| Compound | Symmetry | System | Theory | Remark | Result |
|---|---|---|---|---|---|
| silicon (100) surface in the 2×1 reconstruction with one hydrogen atom bonded to each dimer atom | - | Cl atom (bonded to Si of the surface) of reacted GeCl4 (split into Cl3Ge (on Si) and Cl (on Si)), coverage 0.85 × 10¹⁴ cm⁻² | r²SCAN ΔSCF on r²SCAN+rVV10 geometries | its lab check passed, but had no case like this; other products may be lower | Cl 2p3/2 binding energy (referenced to the vacuum level of the adsorbate-free surface, calibrated to one measured line) 203.87 eV |
| the gas-phase ion-pair formation e⁻ + BMe3(OH2) → BMe2(OH2)⁺ + CH3⁻ + e⁻ | - | - | B2GP-PLYP-D3(BJ)//ωB97X-D3(BJ) | not checked against measurements | thermodynamic energy threshold E_thr at 0 K 8.78 eV |
| reaction Ru(cod)(CO)3(g) + 19 N2O(g) → Ru(s) + 11 CO2(g) + 6 H2(g) + 19 N2(g) | - | cod: 1,5-cyclooctadiene | CCSD(T) with measured sublimation enthalpies | - | reaction enthalpy ΔH at T = 298 K -57.61 eV |
| cubic Cu | Fm-3m | substitutional Cr impurity | r²SCAN | - | relaxation volume V_rel calculated with a supercell of 216 lattice sites 4.0 Å3; separation between the defect atom and its nearest Cu neighbour 2.57 Å; Q_Bader(Cr), defect atom 0.75 e; Cr defect site moment along the supercell's total magnetic moment 3.39 μB |